{"compound": "TaVNi4", "space_group": "Pmmn", "method": "DFT-LDA", "electronic DOS in a window of about ±0.4 eV centered on the Fermi energy [states/eV per atom]": 0.655}
{"compound": "TaMn2Ga", "space_group": "Fm-3m", "method": "BEEF-vdW", "electronic DOS in a window of about ±0.2 eV centered on the Fermi energy [states/eV per atom]": 0.825, "average v_F [10⁵ m/s]": 2.005, "spin polarization near E_F [%]": -94.98, "largest local spin magnetic moment μ_spin [Bohr magnetons]": 1.194}
{"compound": "Nb2TaAl", "space_group": "P4/mmm", "method": "PET-OMat-S (machine-learned potential)", "mean atomic volume [Å3/atom]": 17.7}
{"compound": "PtAu8", "space_group": "I4/mmm", "method": "PET-OMAD-S (machine-learned potential)", "ΔE_f [eV/atom]": 0.01}
{"compound": "V4CdO10", "space_group": "Amm2", "system": "[001] axis strained uniaxially by +0.75%", "method": "SevenNet-0 (machine-learned potential)", "mean atomic volume [Å3/atom]": 15.7}
{"compound": "Rb2K2AuBr2Cl", "space_group": "P2/m", "system": "(001)-plane biaxial strain: +3.6%", "method": "DFT (r2SCAN)", "theoretical band gap [eV]": 3.60}
{"compound": "Sn2Ge3C", "space_group": "Cm", "method": "vdW-DF3-opt2", "electronic DOS in a window of about ±0.2 eV centered on the Fermi energy [states/eV per atom]": 0.067}
{"compound": "YSc2Al2N5", "space_group": "C2/m", "system": "(001)-plane biaxial strain: +0.5%", "method": "DFT (r2SCAN)", "lattice parameter along the a axis [Å]": 5.449, "lattice constant b [Å]": 15.81, "c-axis lattice parameter [Å]": 5.407, "theoretical density [g/cm3]": 4.573, "mean nearest-neighbour distance [Å]": 2.138, "shortest Sc nearest-neighbour distance [Å]": 2.181}